Simulation summary

We ran PET-OMat-S (machine-learned potential) on TiAuAl (space group P6$_3$/mmc, no. 194) and found that its average volume per atom is 16.5 Å³ per atom.